Simulation summary

Fe$_{4}$SrLiP$_{4}$ (P4/mmm); PBEsol; magnetic moment: 0.00 Bohr magnetons per atom
Y$_{2}$BaS$_{4}$ (Pnma); r2SCAN; magnetic moment: 0.00 Bohr magnetons per atom
PtCdO$_{3}$ (Cmcm); r2SCAN; magnetic moment: 0.00 Bohr magnetons per atom
ZnPtSc$_{2}$ (Fm$\bar{3}$m); PBEsol; magnetic moment: 0.00 Bohr magnetons per atom
Mo$_{4}$Zn$_{3}$Li$_{2}$N$_{8}$ (R$\bar{3}$m); PBEsol; magnetic moment: 0.00 Bohr magnetons per atom
Sn$_{2}$Li$_{2}$Ge (P4/mbm); r2SCAN; magnetic moment: 0.00 Bohr magnetons per atom
WTiNa$_{2}$O$_{6}$ (R3); HSE06; magnetic moment: 0.00 Bohr magnetons per atom
Pt$_{2}$AcRa (P2$_{1}$/m); r2SCAN; magnetic moment: 0.00 Bohr magnetons per atom
Al$_{2}$WNb$_{5}$Zr$_{4}$ (Amm2); r2SCAN; magnetic moment: 0.00 Bohr magnetons per atom
CsHg2InF6 (I-4); r2SCAN+rVV10; magnetic moment: 0.00 Bohr magnetons per atom
In$_{2}$PbTe$_{4}$ (I$\bar{4}$); r2SCAN; magnetic moment: 0.00 Bohr magnetons per atom
ScCuSrS$_{3}$ (Cmcm); r2SCAN; magnetic moment: 0.00 Bohr magnetons per atom